DFT results

## Fe in Im-3m, in tension along [100], other stresses relaxed
DFT (PBEsol) results
remark: not checked against measurements; functionals differ widely for this metal
ε<sub>eng</sub> at peak tensile stress: 18.6 %